Simulation summary

P on C's site next to P on C's site in C (Fd-3m) was studied in DFT-r2SCAN, where its pair binding energy (positive = bound) for (P<sub>C</sub>-P<sub>C</sub>)<sup>+</sup> from P<sub>C</sub><sup>0</sup> + P<sub>C</sub><sup>+</sup> equals -1.12 eV.